Calculated properties

We ran HSE on IrPS (space group P213, no. 198) (+1.2% [001] uniaxial strain) and found that its theoretical band gap is 2.69 eV.
We ran r2SCAN+rVV10 on NiSe2 (space group P-3m1, no. 164) ((0001) in-plane biaxial strain of +2.4%) and found that its density of states within about 0.2 eV of the Fermi level is 0.455 states/eV per atom, its mean Fermi velocity is 4.881 10⁵ m/s, its energy relative to the unstrained cell is 12.20 meV/atom and its mean in-plane stress, positive in tension is 4.351 GPa.
We ran PET-MAD-S 1.6 (machine-learned potential) on Zr3Ti3Ge2As (space group P-62m, no. 189) ((0001) in-plane biaxial strain of +1%) and found that its energy relative to the unstrained cell is 2.053 meV/atom and its mean in-plane stress, positive in tension is 1.769 GPa.
When Hg2Mg2Se3Te (space group P-4m2, no. 115) ((100) in-plane biaxial strain of -0.8%) is calculated with HSE, the volume is 29.0 Å³/atom.
We ran r2SCAN+SOC on Mo2Ru3Ag3 (space group Amm2, no. 38) and found that its formation energy is 0.41 eV/atom.
We ran r²SCAN on CrRh2Sn (space group I4/mmm, no. 139) (+2% strain along the [110] axis, no transverse cell relaxation) and found that its density of states within about 0.4 eV of the Fermi level is 0.539 states/eV per atom, its highest zone-centre vibration of the computed cell is 237.7 cm⁻¹, its largest spin moment on one atom is 3.283 μB, its energy relative to the unstrained cell is 5.739 meV/atom and its uniaxial stress, positive in tension is 5.748 GPa.
When Sc2S (space group P4/nmm, no. 129) is calculated with r²SCAN, the resistivity from phonons at 300 K (in the basal plane) is 64.70 μΩ cm, the resistivity from phonons at 300 K (along c) is 65.37 μΩ cm, the electron-phonon coupling constant λ is 0.374 and the electrons' mean free path at 300 K is 3.957 nm.
We ran GGA-PBEsol on ZrNbFe2 (space group P4/mmm, no. 123) (remark: doubtful) and found that its net magnetic moment is 0.26 μB/atom.
We ran GGA-PBEsol on AgAlSnTe4 (space group I-4, no. 82) (remark: doubtful) and found that its static dielectric constant is 15.2.
We ran GGA-PBEsol on BaPtGa (space group P63/mmc, no. 194) and found that its formation energy is -0.73 eV/atom.
When Zn2PN3 (space group Cmc21) (+1% uniaxial strain along [100]) is calculated with r²SCAN, the static dielectric constant is 10.6.
When Zn3Si (space group P63/mmc, no. 194) is calculated with GGA-PBEsol (remark: without LO-TO splitting), the highest zone-center phonon frequency is 248 cm-1.